With r2SCAN meta-GGA, we obtain for a neutral Al monovacancy (V_Al) in Sc₂AlN (C2/c, #15) (Al-rich conditions) a formation energy of 2.1 eV.
Calculations on C in an interstitial position (Cᵢ) in HfNi₄Zn (F4̄3m, #216) with r2SCAN meta-GGA yield a binding energy of one added C atom of -1.95 eV, a volume that one added C atom takes up of 7.5 Å³ and a change of the cell's net moment with one C atom added of 0.00 μB.
With r²SCAN+U, we obtain for LiCoP₂O₇ (P2₁/c, #14) a density of 3.21 g/cm³ and an energy above competing phases of 52 meV/atom.
With r2SCAN meta-GGA, we obtain for Na₅Cu₅O₆F₂ (P2₁/m, #11) (remark: the magnetic order is undecided) a largest atomic moment of 0.60 μB, a magnetisation of 0.11 T, a size of the spin polarisation at Fermi level of 82 % and a lead of parallel spins over the best other order of 0.0 meV per magnetic atom.